{"formula": "elpasolite Rb2NaFeF6", "xc": "r2SCAN+U", "energy above the hull (EAH) [meV atom⁻¹]": 0.0, "density [g/cc]": 4.01}